Calculated properties

Formula	System	Functional	Remark	Result
β-Si3N4(0001) with 6.0 NH2 and 6.0 NH per nm²	band of the Ru-C stretch of CH bonded to two C and Ru (2 modes per cell) at the reacting site after the step N-H* + RuCp2 → N-Ru(C5H5)* + CpH, 1.5 nm² cell	r2SCAN+rVV10	not checked against measurements; the product may have lower forms; less sure, as it couples to atoms that were held	infrared intensity (per cell, field normal to the surface) 6.4 km/mol
H3O⁺-accompanied HF cleavage of the Si-N bond of SiF2-NH in the SiF2NH(SiH2NH)3 ring (aq, silicon nitride cluster)	extra explicit H2O: 3, etchant: 1 mol/L, preassociated, mechanism: associative	ωB97M-V/SMD//B3LYP-D4	this method missed its lab check	electronic energy of the reactant complex relative to the separated reactants -49.1 kJ/mol; electronic energy of the first transition state relative to the separated reactants (Si-F forms and 2 H transfers) -42.5 kJ/mol; electronic energy of the first intermediate relative to the separated reactants (adduct) -94.9 kJ/mol; electronic energy of the second transition state relative to the separated reactants (H transfer) -90.3 kJ/mol; electronic energy of the second intermediate relative to the separated reactants (adduct) -111.4 kJ/mol; electronic energy of the product complex relative to the separated reactants -156.7 kJ/mol
Ni solute at a Σ27 [1-10](115) symmetric tilt GB in FCC Cu	solute concentration at the boundary of 1 atom/1.00 nm²	RPBE	only its sign in r2SCAN was checked against measurements	Rice-Wang change in the work of separation per solute atom (negative if embrittling) (solute at its most stable site on either fracture surface) 0.02 eV
4H-SiC	As at the Si position next to Cl at the C position, 4H polytype, charge -1, spin 1/2, on the hexagonal site of C and the hexagonal site of Si, about C1 symmetry, nucleus: C with 4 Si at 1.84 to 1.89 Å, 1.84 Å from the atom with the most spin	HSE06	-	principal ¹³C hyperfine value (smallest in size) 25.4 MHz; principal ¹³C hyperfine value (middle in size) 25.7 MHz; principal ¹³C hyperfine value (largest in size) 32.8 MHz; core-polarization part of the isotropic ¹³C hyperfine coupling -0.99 MHz
SiHCl3* dissociation to SiCl3* + H* over Si-precovered, Si-terminated Mo3Si(110) (8.9 adatoms/nm²)	1.35 nm² surface supercell	RPBE//rev-vdW-DF2	the reactant is unbound in this method, so this means little	activation barrier from the adsorbed reactant 0.88 eV
diffusion of the Al self-interstitial along the coincidence interface of RuAl(110) with Ta-terminated WC-type TaN(0001)	commensurate 6:10 interface supercell, rotated 24.7°, TaN strained 1.6%/-0.5%	PBEsol	the same calculation in r2SCAN missed its lab check; an idealized interface; the defect's lowest form includes an antisite, and might come apart; a path might leave an antisite behind	migration barrier in the easiest direction minus the bulk's, plus the segregation energy -0.66 eV
reaction Co(EtCp)2(g) + 4 chd(g) → Co(s) + 19/3 C6H6(g) + 6 H2(g)	chd: 1,3-cyclohexadiene	rev-vdW-DF2	this method missed its lab check, putting depositions too far uphill	electronic reaction energy -0.45 eV; reaction free energy with each gas at 1 bar (200 °C) -5.76 eV; reaction free energy with each gas at 1 bar (300 °C) -6.61 eV; reaction free energy with each gas at 1 bar (400 °C) -7.48 eV
near-interface arsenic vacancy in the HfO2/Ga-terminated GaAs(001) stack	1.8 Å deep in GaAs, measured from interface 1 (upper cation-terminated (001) face of GaAs against HfO2), 4 Ga neighbours	TASK	one site in one model; the same calculation in HSE06 missed its lab check	effective correlation energy U (charge +2) -0.53 eV; effective correlation energy U (charge +1) 1.03 eV; effective correlation energy U (charge 0) 0.33 eV
clean NiSi(010) surface (indexed in Pnma with b as the shortest axis)	N atom (bonded to 2 C and Zr) of intact adsorbed ZrCp(NMe2)3, θ = 0.44 nm⁻²	PBEsol ΔSCF on r2SCAN+rVV10 geometries	its lab check passed, but had no case like this; the thin slab distorts; the surface is metastable, as it has a lower form; partly dissociated, with a bond stretched by over 18%	core-level N 1s binding energy (from the Fermi level, calibrated to one measured line) 398.20 eV
aqueous reaction in which the ClO⁻ anion oxidizes the germanium–silicon bond of the SiGe model cluster GeH(SiH3)(OH)-SiH3	extra explicit H2O: 3, etchant: 1 mol/L, reaction type: multistep oxidation	LC-ωPBE-D3(BJ)/SMD//B3LYP-D4	this method missed its lab check; the change with temperature is unreliable; only the oxidant's O transfer was searched, and its Cl transfer may be much faster; ωB97M-V's barriers for Ge and SiGe are far above those from measured etch rates	log10 of the Eyring rate per bond in s⁻¹ (80 °C, 1 mol/L of etchant) 1.4
In-Ga-Zn oxide (amorphous, 3:1:1 metal atomic ratio)	Ga atom (bonded to 5 O at 1.89 to 2.07 Å), quenched, defect-free, sample ID 7	r2SCAN with semicore states	such values missed their lab check; a learned potential made the glass	quadrupole coupling C_Q of ⁷¹Ga -16.4 MHz
hydrogen interstitial defect in a-In-Ta-O, In/Ta = 5/1	charge state q = -1, hydroxyl with r(O–In) = 2.14, 2.19, 2.19 Å and r(H···O) = 1.4 Å to the next O	r2SCAN	a learned potential made the glass; this method's wavenumbers just missed their lab check	harmonic O-H stretch wavenumber 2266 cm-1; O-H bond length 1.038 Å; Bader charge of H 0.63 e